Compound & Symmetry & Functional & Calculated band gap E$_g$ [eV] \\
\hline
W2TiMoSe8 & Pmm2 & DFT (LDA) & 0.00 \\